Calculated properties

crystal & space group & case & expt. & method & result \\
\hline
Cu2LaSi2 & I4/mmm, #139 & (100)-oriented surface, d_slab = 4.1 Å & - & GGA-PBEsol & N(E) within ~0.2 eV of EF 0.428 states/eV per atom \\
CsCl-type CsI & Pm-3m & (110) surface, 12.7 Å film & CsI (Pm-3m): electron affinity = 0.1 eV & r²SCAN & conduction band minimum below the vacuum level 0.96 eV \\